r2SCAN+rVV10 run on Pnma NiSi(001) on Pmc21 ScAlN2(010) [wurtzite (10-10)] (remark: this method failed a lab check: work of separation) finished: W_sep = 3.79 J m-2
r2SCAN+rVV10 run on Sr₃GeO(010) [Pnma] grown on CaO₂(001) [I4/mmm] finished: W_sep = 0.80 J m-2, shortest film–substrate distance = 2.19 angstrom, interface dipole (ID) = 0.11 eV